Crystal  Symmetry  Functional  Result
I1 La1 Te1  Pmmn  r2SCAN+rVV10  normalized first moment of the occupied Te 5p projected density of states about the VBM -1.14 eV; n(I 5p) per atom summed over filled states 5.3; normalized first moment of the occupied I 5p projected density of states about the VBM -1.74 eV
Ba1 Ga1 Sn2  P2_1/m  r2SCAN meta-GGA  λ_dip (reflectance) 740 nm; R_min at the reflectivity dip 48 %
Co1 Ir2 Rh2  Immm  r2SCAN meta-GGA  maximum sphere-projected spin moment 1.93 μ_B
Cu3NiSe4  P-43m  r2SCAN meta-GGA  enthalpy of formation -0.21 eV/atom
Ga2 Ti8 V1  Immm  r2SCAN meta-GGA  magnetization M 0.00 μ_B/atom
Dy1 Ga3 Ru1  Pm-3m  r2SCAN meta-GGA  C11 185 GPa; C12 92.1 GPa; C44 84.5 GPa
B2 Mn5 Mo2 W1  P4/mbm  r2SCAN meta-GGA  DOS at EF with SOC 0.63 per eV per atom
C1 Te3 Ti3  P2_1/m  r2SCAN+rVV10  absorptive part of the interband relative permittivity at 3 eV 12; absorptive part of the interband relative permittivity at 5 eV 8.6
BaMgAgBi2  I-4m2  r2SCAN+rVV10  bare conduction-electron plasma energy Ep 3.46 eV; minimum unscreened ħω_p over polarizations 2.91 eV; lowest-energy plasmon 10.15 eV; fraction of incident sunlight absorbed by an opaque specimen 56 %; T_lum (film thickness 10 nm) 36 %; spectral width of the indefinite-permittivity range 0.00 eV
Ag2 Ba3 O9 Pu1  P-3m1  r2SCAN meta-GGA  magnetization M 0.00 μ_B/atom
Au5 Bi2 Si2  P-1  r2SCAN meta-GGA  C24 -3.8 GPa; C25 1.4 GPa; C26 1.0 GPa; C34 16.8 GPa; C35 1.6 GPa; C36 2.1 GPa
Hg1 Rb1 Sc1 Te3  Cmcm  r2SCAN+rVV10  hull distance 12 meV atom⁻¹; cohesive energy (E_coh) 3.24 eV/atom; ρ 5.98 g/cm3; formation energy E_f calculated with spin–orbit coupling (SOC) -1.030 eV/atom
Ga5 Sc3  Pnma  r2SCAN meta-GGA  n(Sc 3d) per atom summed over filled states 1.9; DOS-weighted average of E − EF over occupied Sc 3d states -1.73 eV; n(Ga 4s) per atom summed over filled states 1.1; DOS-weighted average of E − EF over occupied Ga 4s states -6.41 eV; n(Ga 4p) per atom summed over filled states 2.3; DOS-weighted average of E − EF over occupied Ga 4p states -3.10 eV
Ba1 Pd1 Se3 Zr1  P2_1/m  r2SCAN+rVV10  plasma energy ħω_p 0.54 eV; RMS Fermi velocity 2.21 ×10⁵ m/s; ρλ 404 ×10⁻¹⁶ Ω m²; minimum plasma frequency 0.33 eV; maximum plasma frequency 0.73 eV; ρ × λ (best axis) 226 ×10⁻¹⁶ Ω m²
C32H28N2S4  P-1  HSE06 hybrid DFT  calculated minimum direct band gap 3.72 eV; calculated E_gap with SO coupling 3.70 eV
Fe1 Hf1 Si2  Pnma  r2SCAN meta-GGA  enthalpy of formation -0.54 eV/atom